Calculated properties

We ran HSE06 on a (001)-oriented surface of β-gallium oxide in C2/m, no. 12 (outermost layer O, subsurface Ga, from the bulk band edges) and found that its EA is 5.0 eV. When Ga2O3 (C2/m) is measured, the electron affinity is 4 eV (approximate).